Calculated properties

- OH-terminated m-HfO$_{2}$($\bar{1}$11) (terminal OH: 2.3 nm⁻², bridging OH: 2.3 nm⁻²), Zr atom (in C7H12NOZr; bonded to O, N and 5 C, and to 2 O of the surface) of the adsorbed product of the step O-Zr(C5H5)(NMe2)2* + H2O → O-Zr(C5H5)(NMe2)(OH)* + HNMe2 (earlier: ZrCp(NMe2)3 binds at O-H and loses NMe2 as HNMe2), at a coverage of 0.76/nm²: r2SCAN on r2SCAN+rVV10 geometries (remark: the product may have lower forms) atoms-in-molecules (AIM) charge on Zr in the ground state 2.40 e, final-state Bader charge of Zr, including the core-hole charge 2.32 e, Bader electron gain ΔN of the adsorbate in response to core ionization (overestimates the transferred charge) 0.41
- monoclinic ZrO$_{2}$($\bar{1}$11) hydroxylated to 4.5 bridged OH groups/nm², surface Zr atom (bonded to 6 O, and to I of the adsorbate; 1.5 Å below the adsorbate-free surface's top heavy atom) beside intact adsorbed SiH2I2, at a coverage of 0.75/nm²: r2SCAN on r2SCAN+rVV10 geometries (remark: at best metastable, as a reacted form is lower; a bond of the surface opens) atoms-in-molecules (AIM) charge on Zr in the ground state 2.62 e, final-state Bader charge of Zr, including the core-hole charge 2.63 e